DFT results

1. AlInCu₂S₂Se₂ (C2, #5), v_Al[0], relative to the pure elements, supercell of 32 atoms: MACE-MPA-0+D3(BJ) (machine-learned potential) defect formation energy 3.10 eV
2. AuRh₃Y₂ (R3̄m, #166), v_Y[0], relative to the pure elements, supercell of 24 atoms: r2SCAN+SOC defect formation energy 1.98 eV
3. Se (P212121), neutral Se vacancy (site 1 of 4), 32-atom cell, from the pure elements: HSE06+D3(BJ) (remark: doubtful: it includes the strain energy of another functional's geometry) defect formation energy 0.27 eV
4. AlGa₅In₂P₈ (P3m1, #156), v_In[0] (site 1 of 2), relative to the pure elements, supercell of 48 atoms: r2SCAN+D3(BJ)-ATM defect formation energy 3.63 eV
5. AlCuTi₄ (P4/mmm, #123), Ti_Cu[0], relative to the pure elements, supercell of 24 atoms: MS0 (remark: doubtful: it includes the strain energy of another functional's geometry) defect formation energy 1.28 eV
6. Na2In2GeSe6 (Cc), neutral Se vacancy (site 2 of 6), 44-atom cell, from the pure elements: BEEF-vdW (remark: doubtful: it includes the strain energy of another functional's geometry) defect formation energy 0.95 eV
7. BaZnGa (Pnma), neutral Zn interstitial, 24-atom cell, from the pure elements: LDA (remark: doubtful: it includes the strain energy of another functional's geometry) defect formation energy 0.51 eV
8. ZrMg₃ (P4/mmm, #123), v_Mg[0] (next to 12 Mg), 48-atom simulation cell, Zr-rich chemical potentials: MACE-MPA-0 (machine-learned potential) (remark: doubtful: it relaxed to a cell whose proportions differ from the given one's by over 8%) defect formation energy 0.92 eV